Simulation summary

Task: estimate the r2SCAN+rVV10 result for Rb2LiPaTe4 (space group No. 10).
Answer: Rb 4p orbital occupancy per atom 6.0, occupied Rb 4p band centre relative to the VBM -11.13 eV, Pa 6d orbital occupancy per atom 2.8, Pa 5f orbital occupancy per atom 1.7, occupied Pa 5f band centre relative to the VBM -0.86 eV and Te 5s orbital occupancy per atom 1.7

Task: estimate the r2SCAN+rVV10 result for C12H14Cl4CuF2N2 (space group No. 14).
Answer: C 2p orbital occupancy per atom 2.8, occupied C 2p band centre relative to the VBM -5.46 eV, Cl 3p orbital occupancy per atom 5.6, occupied Cl 3p band centre relative to the VBM -2.24 eV, F 2p orbital occupancy per atom 5.3 and occupied F 2p band centre relative to the VBM -6.44 eV

Task: estimate the DFT-r2SCAN result for Na6PdCl8 (space group No. 225).
Answer: Pd 4d orbital occupancy per atom 8.6, occupied Pd 4d band centre relative to the VBM -2.25 eV, Cl 3p orbital occupancy per atom 5.7 and occupied Cl 3p band centre relative to the VBM -2.44 eV

Task: estimate the DFT-r2SCAN result for La4Pd2O (space group I4/mmm).
Answer: La 5d orbital occupancy per atom 2.0, normalized first moment of the occupied La 5d projected density of states about EF -1.76 eV, La 4f orbital occupancy per atom 0.2, normalized first moment of the occupied La 4f projected density of states about EF -2.47 eV, Pd 4d orbital occupancy per atom 9.2 and normalized first moment of the occupied Pd 4d projected density of states about EF -3.34 eV